formula & symmetry & system & method & remark & result \\
\hline
ordered CaAuP₀.₅As₀.₅ & P3m1 & 4 GPa & DFT (PBEsol) & - & lowest optical phonon at the zone centre (negative if imaginary) 62.58 cm⁻¹ \\
In₃As₂Sb & Cmc2₁ & - & DFT (PBEsol) & - & volume 30.2 Å³ per atom \\
KIrTe₂ & P6₃/mmc & - & PBEsol+SOC & doubtful: it includes the strain energy of another functional's geometry & formation energy -0.48 eV per atom \\
Li₂BaSiO₄ & I-42m & - & DFT (r2SCAN) & - & formation energy -2.82 eV per atom \\
SnZrCl₆ & R-3 & +0.8% strain applied along the [0001] axis & SOGGA & - & volume 27.1 Å³ per atom \\
TiIr₇ & Fm-3m & (001) biaxial strain, ε = +1% & DFT (r2SCAN) & - & calculated band gap 0.00 eV \\
CuCrO₂ & Cmcm & 1.5 GPa & DFT (PBEsol) & - & lattice constant a 2.946 Å; lattice constant b 4.888 Å; lattice constant c 11.50 Å; density 5.919 g/cm³; mean distance to the nearest neighbour 1.865 Å; shortest distance from O to its first shell of neighbours 1.832 Å \\
Ag2ZnGeSe4 & I-4 & - & DFT-LDA & - & formation energy -0.27 eV per atom \\
MoCo & P4/mmm & - & MACE-MPA-0 (machine-learned potential) & - & lowest optical phonon at the zone centre (negative if imaginary) 140.1 cm⁻¹ \\
ordered In₀.₅Ga₀.₅As₀.₂₅P₀.₅Sb₀.₂₅ & P2 & 0.5 GPa & DFT (PBEsol) & without LO-TO splitting & highest zone-center phonon 314 cm⁻¹ \\
Ca₃La₃Rh₃PdPt₂ & C2 & - & HISS & - & density of states within about 0.4 eV of the Fermi level 0.252 states/eV per atom; energy of mixing from CaLaRhPt and CaLaRhPd in the Amm2 structure -2.576 meV/atom \\
Ta3Mo2WB6 & C2 & - & DFT (PBEsol) & - & bulk modulus 320 GPa \\